r²SCAN on r²SCAN+rVV10 geometries gives a free-standing (101) film of 6 cation layers cut from anatase (I41/amd) TiO2 (2×1 cell, bare, doped with 1 Be for Ti and 1 O vacancy per 39 Å² cell, dopants in the outermost cation layer) (remark: not checked against measurements) a solution energy (taking up wurtzite BeO and giving off rutile TiO2) of 1.331 eV per Be and a change in vacuum-level offset upon doping (face nearer the dopants minus far face) of 0.14 eV. PBEsol on r²SCAN+rVV10 geometries predicts that a free-standing Hf0.5Zr0.5O2 slab (parent phase: polar orthorhombic Pca21, orientation: (001), cation layers: 6) (polar axis c, Hf and Zr in alternate planes, 1×2 cell, with 2 × (OH⁻ added on the positive face and H⁺ added on the negative face), doped with 1 Be for Hf and 1 O vacancy per 53 Å² cell, dopants in the outermost cation layer at the polarization's negative face) (remark: not checked against measurements; includes a lasting rearrangement of the host) has a solution energy per Be, taking up wurtzite BeO and giving off monoclinic HfO2 of 0.049 eV per Be.